r²SCAN with spin–orbit coupling run on monoclinic B1 Ga2 O6 Y1 (C2/c), CB electrons finished: Seebeck coefficient (1e+18 cm⁻³ doping, 600 K) = -487 μV/K, Seebeck coefficient (1e+19 cm⁻³ doping, 600 K) = -291 μV/K, Seebeck coefficient (1e+20 cm⁻³ doping, 600 K) = -120 μV/K
HSE06 with spin–orbit coupling run on PtGeS (Pca21), holes finished: Seebeck coefficient (1e+18 cm⁻³ doping, 600 K) = 660 μV/K, Seebeck coefficient (1e+19 cm⁻³ doping, 600 K) = 462 μV/K, Seebeck coefficient (1e+20 cm⁻³ doping, 600 K) = 273 μV/K, Seebeck coefficient (1e+21 cm⁻³ doping, 600 K) = 113 μV/K